First-principles data

compound & symmetry & functional & atomic volume [Å3/atom] \\
\hline
Sr$_{2}$MgO$_{2}$I$_{2}$ & #12 & DFT (r2SCAN) & 25.1 \\